Computed values

Compound	Space group	Case	Theory	Result
NbAuAl₂	P4/mmm, No. 123	-1% isotropic strain within the (100) plane	PET-OMat-S (machine-learned potential)	energy relative to the unstrained cell 2.134 meV/atom; mean in-plane stress, positive in tension -2.103 GPa
BaCaZnTe3	Cmcm	+4.5% shear strain between [001] and [100]	PET-OMat-S (machine-learned potential)	energy relative to the unstrained cell 3.707 meV/atom; shear stress 0.766 GPa
cubic Sr₂Si	-	biaxially strained by +1.6% in the (001) plane, cell otherwise fixed	vdW-DF-cx	energy relative to the unstrained cell 4.416 meV/atom; mean in-plane stress, positive in tension 1.205 GPa
ordered Mg₀.₂₅Zn₀.₂₅Cd₀.₅Te	Cm, No. 8	-3% isotropic strain within the (010) plane	r2SCAN meta-GGA	energy relative to the unstrained cell 13.21 meV/atom; mean in-plane stress, positive in tension -2.121 GPa
α-cristobalite SiO2	P41212	+3% uniaxial strain along [001], other dimensions held	non-SCC DFTB (tight binding)	energy relative to the unstrained cell 1.526 meV/atom; uniaxial stress, positive in tension 1.227 GPa
Te₂O₃F₂	P1̄, No. 2	-1% isotropic strain within the (001) plane	rVV10	energy relative to the unstrained cell 0.783 meV/atom; mean in-plane stress, positive in tension -0.883 GPa
InAl₂B₂N₅	Imm2, No. 44	uniaxial [001] strain of +3%	DFT (PBEsol)	energy relative to the unstrained cell 8.876 meV/atom; uniaxial stress, positive in tension 10.59 GPa
Cs₃TaS₂Se₂	Fmm2, No. 42	-2% isotropic strain within the (001) plane	DFT (PBEsol)	energy relative to the unstrained cell 3.729 meV/atom; mean in-plane stress, positive in tension -0.823 GPa
AgP₂	P2₁/c, No. 14	+2% isotropic strain within the (100) plane	r2SCAN meta-GGA	energy relative to the unstrained cell 6.363 meV/atom; mean in-plane stress, positive in tension 2.639 GPa
B3 BeTe	-	+1% strain along [001], no Poisson relaxation	SCAN	energy relative to the unstrained cell 0.614 meV/atom; uniaxial stress, positive in tension 1.014 GPa
In2AlGaAs2Sb2	Pm	+3% biaxial strain in the (001) plane	DFT (PBEsol)	energy relative to the unstrained cell 15.53 meV/atom; mean in-plane stress, positive in tension 2.922 GPa
3R-ZnIn₂S₄	-	+1.5% isotropic strain within the (0001) plane	r²SCAN+D3(BJ)-ATM	energy relative to the unstrained cell 4.082 meV/atom; mean in-plane stress, positive in tension 1.873 GPa